Calculated properties

formula, case, method, remark, Bader charge of the reacting O atom at the transition state [e], Bader charge of the reacting H atom at the transition state [e], Bader charge of the reacting Hf atom at the transition state [e], Bader charge of the reacting C atom at the transition state [e]
amorphous SiO2 with 4.1 OH per nm², "reaction O-H* + HfCp2Cl2 → O-Hf(C5H5)Cl2* + CpH (HfCp2Cl2 = dichlorobis(cyclopentadienyl)hafnium) at a full inhibitor layer of (dimethylamino)trimethylsilane (bound by SiMe3(NMe2) + H* → SiC3H9* + C2H7N; 2.8 per nm²), 1.45 nm² cell", r2SCAN+rVV10, a spectator ligand has slipped on or left its metal; one patch of a glass that a learned potential made; the slab has a lower form, -1.47, 0.34, 2.40, -0.29